DFT results

Formula, Symmetry, System, Functional, Remark, Result
zinc-blende AlP, F-43m, "Ge on P's site, charge -1, no free-carrier scattering, 1e20 defects/cm³", PBEsol (partly with r2SCAN force constants) + T-matrix and Boltzmann transport, the same calculation in r2SCAN missed its lab check on dopants that give free carriers; the defect's scattering is probably a little low, mean defect-induced phonon scattering rate at 1 THz 0.15 ns⁻¹; mean defect-induced phonon scattering rate at 1.5 THz 1.2 ns⁻¹; mean defect-induced phonon scattering rate at 2 THz 8.7 ns⁻¹; mean defect-induced phonon scattering rate at 3 THz 130 ns⁻¹; mean defect-induced phonon scattering rate at 4 THz 72 ns⁻¹; mean defect-induced phonon scattering rate at 6 THz 56 ns⁻¹
bixbyite diindium trioxide, -, "Ta_{In}, C2-symmetric In site, charge +2, no free-carrier scattering, 1e20 defects/cm³", HSE06 (partly with r2SCAN force constants) + T-matrix and Boltzmann transport, the same calculation in r2SCAN missed its lab check on dopants that give free carriers; the defect's scattering is probably a little low, mean defect-induced phonon scattering rate at 0.5 THz 0.022 ns⁻¹; mean defect-induced phonon scattering rate at 1 THz 0.36 ns⁻¹; mean defect-induced phonon scattering rate at 1.5 THz 2.0 ns⁻¹; mean defect-induced phonon scattering rate at 2 THz 8.0 ns⁻¹; mean defect-induced phonon scattering rate at 3 THz 60 ns⁻¹; mean defect-induced phonon scattering rate at 4 THz 64 ns⁻¹
beta-gallium sesquioxide, -, "Cl_{O}, threefold (two octahedral Ga neighbors) O site, charge +1, no free-carrier scattering, 1e20 defects/cm³", PBEsol (partly with r2SCAN force constants) + T-matrix and Boltzmann transport, the same calculation in r2SCAN missed its lab check on dopants that give free carriers; the defect's scattering is probably a little low; the longest shear waves are probably too slow, mean defect-induced phonon scattering rate at 1 THz 0.18 ns⁻¹
InAs (indium monoarsenide), -, "C_{As}, charge -1, no free-carrier scattering, 1e20 defects/cm³", HSE06 (partly with r2SCAN force constants) + T-matrix and Boltzmann transport, the same calculation in r2SCAN missed its lab check on dopants that give free carriers; the defect's scattering is probably a little low, mean defect-induced phonon scattering rate at 0.5 THz 0.033 ns⁻¹; mean defect-induced phonon scattering rate at 1 THz 0.97 ns⁻¹; mean defect-induced phonon scattering rate at 1.5 THz 16 ns⁻¹; mean defect-induced phonon scattering rate at 2 THz 67 ns⁻¹
4H-carborundum, -, "Na_{C}, 4H polytype, hexagonal (h) C site, charge +3, Na relaxed off the site, like an interstitial beside a vacancy, no free-carrier scattering, 1e20 defects/cm³", r2SCAN + T-matrix and Boltzmann transport, this method missed its lab check on dopants that give free carriers; the defect's scattering is probably a little low, mean defect-induced phonon scattering rate at 2 THz 2.3 ns⁻¹; mean defect-induced phonon scattering rate at 3 THz 100 ns⁻¹; mean defect-induced phonon scattering rate at 4 THz 230 ns⁻¹; mean defect-induced phonon scattering rate at 6 THz 56 ns⁻¹; mean defect-induced phonon scattering rate at 8 THz 170 ns⁻¹; mean defect-induced phonon scattering rate at 12 THz 170 ns⁻¹
GaN (gallium mononitride), -, "Sn_{Ga}, charge +1, no free-carrier scattering, 1e20 defects/cm³", HSE06 (partly with r2SCAN force constants) + T-matrix and Boltzmann transport, the same calculation in r2SCAN missed its lab check on dopants that give free carriers; the defect's scattering is probably a little low, mean defect-induced phonon scattering rate at 1 THz 0.029 ns⁻¹; mean defect-induced phonon scattering rate at 1.5 THz 0.17 ns⁻¹; mean defect-induced phonon scattering rate at 2 THz 0.67 ns⁻¹; mean defect-induced phonon scattering rate at 3 THz 7.3 ns⁻¹; mean defect-induced phonon scattering rate at 4 THz 64 ns⁻¹; mean defect-induced phonon scattering rate at 6 THz 25 ns⁻¹
alpha-aluminum(III) oxide, No. 167, "Br_{O}, charge +1, no free-carrier scattering, 1e20 defects/cm³", HSE06 (partly with r2SCAN force constants) + T-matrix and Boltzmann transport, the same calculation in r2SCAN missed its lab check on dopants that give free carriers; the defect's scattering is probably a little low, mean defect-induced phonon scattering rate at 2 THz 1.2 ns⁻¹; mean defect-induced phonon scattering rate at 3 THz 10 ns⁻¹; mean defect-induced phonon scattering rate at 4 THz 170 ns⁻¹; mean defect-induced phonon scattering rate at 6 THz 220 ns⁻¹; mean defect-induced phonon scattering rate at 8 THz 160 ns⁻¹; mean defect-induced phonon scattering rate at 12 THz 180 ns⁻¹
AlAs (aluminium arsenide), -, "C_{Al}, charge +1, no free-carrier scattering, 1e20 defects/cm³", HSE06 (partly with r2SCAN force constants) + T-matrix and Boltzmann transport, the same calculation in r2SCAN missed its lab check on dopants that give free carriers; the defect's scattering is probably a little low, mean defect-induced phonon scattering rate at 0.5 THz 0.0065 ns⁻¹; mean defect-induced phonon scattering rate at 1 THz 0.14 ns⁻¹; mean defect-induced phonon scattering rate at 1.5 THz 1.2 ns⁻¹; mean defect-induced phonon scattering rate at 2 THz 7.8 ns⁻¹; mean defect-induced phonon scattering rate at 3 THz 70 ns⁻¹; mean defect-induced phonon scattering rate at 4 THz 97 ns⁻¹
InN (indium mononitride), -, "Sn_{In}, charge +1, no free-carrier scattering, 1e20 defects/cm³", PBEsol (partly with r2SCAN force constants) + T-matrix and Boltzmann transport, the same calculation in r2SCAN missed its lab check on dopants that give free carriers; the defect's scattering is probably a little low; the host's gap nearly or wholly closes in this functional, mean defect-induced phonon scattering rate at 0.5 THz 0.0033 ns⁻¹; mean defect-induced phonon scattering rate at 1 THz 0.052 ns⁻¹; mean defect-induced phonon scattering rate at 1.5 THz 0.25 ns⁻¹; mean defect-induced phonon scattering rate at 2 THz 0.88 ns⁻¹; mean defect-induced phonon scattering rate at 3 THz 6.1 ns⁻¹; mean defect-induced phonon scattering rate at 4 THz 8.0 ns⁻¹
C, Fd-3m, "interstitial Li, charge -1, no free-carrier scattering, 1e20 defects/cm³", r2SCAN + T-matrix and Boltzmann transport, this method missed its lab check on dopants that give free carriers, mean defect-induced phonon scattering rate at 4 THz 0.24 ns⁻¹; mean defect-induced phonon scattering rate at 6 THz 1.4 ns⁻¹; mean defect-induced phonon scattering rate at 8 THz 5.2 ns⁻¹; mean defect-induced phonon scattering rate at 12 THz 48 ns⁻¹; mean defect-induced phonon scattering rate at 16 THz 160 ns⁻¹; mean defect-induced phonon scattering rate at 24 THz 120 ns⁻¹
AlN (aluminium nitride), -, "Mo_{Al}, charge +1, 2 unpaired electrons, no free-carrier scattering, 1e20 defects/cm³", r2SCAN + T-matrix and Boltzmann transport, this method missed its lab check on dopants that give free carriers; the defect's scattering is probably a little low; leaves out scattering by the defect's spin or reorientation, mean defect-induced phonon scattering rate at 2 THz 2.9 ns⁻¹; mean defect-induced phonon scattering rate at 3 THz 210 ns⁻¹; mean defect-induced phonon scattering rate at 4 THz 140 ns⁻¹; mean defect-induced phonon scattering rate at 6 THz 110 ns⁻¹; mean defect-induced phonon scattering rate at 8 THz 81 ns⁻¹; mean defect-induced phonon scattering rate at 12 THz 78 ns⁻¹
BN (boron nitride), No. 216, "As_{B}, charge +2, no free-carrier scattering, 1e20 defects/cm³", HSE06 (partly with r2SCAN force constants) + T-matrix and Boltzmann transport, "the same calculation in r2SCAN missed its lab check on dopants that give free carriers; the defect's scattering is probably a little low; from a small supercell, whose images affect the defect strongly", mean defect-induced phonon scattering rate at 3 THz 0.76 ns⁻¹; mean defect-induced phonon scattering rate at 4 THz 3.1 ns⁻¹; mean defect-induced phonon scattering rate at 6 THz 41 ns⁻¹; mean defect-induced phonon scattering rate at 8 THz 520 ns⁻¹; mean defect-induced phonon scattering rate at 12 THz 110 ns⁻¹; mean defect-induced phonon scattering rate at 16 THz 86 ns⁻¹